{"formula": "rhombohedral Zn4HgSe2Te3", "sg": "R3m, rhombohedral", "case": "+1.2% uniaxial strain along [11-20]", "xc": "LDA", "calculated band gap [eV]": 0.00}
{"formula": "tetragonal CdCuAgSiTe4", "sg": "I-4, tetragonal", "case": "+2% biaxial strain in the (110) plane", "xc": "PBEsol", "remark": "doubtful: the gap is so narrow that the bands may be crossed or inverted", "calculated band gap [eV]": 0.11}